Simulation summary

| Formula | Symmetry | System | Functional | Result |
|---|---|---|---|---|
| FeCaPN | No. 129 | - | PBEsol | lowest optical phonon at the zone centre (negative if imaginary) 158.8 cm⁻¹ |
| BaMg$_{2}$AuZn intermetallic | No. 107 | neutral Ba on the Mg site, 25-atom simulation cell, with respect to the elemental phases | r²SCAN | formation energy 0.71 eV |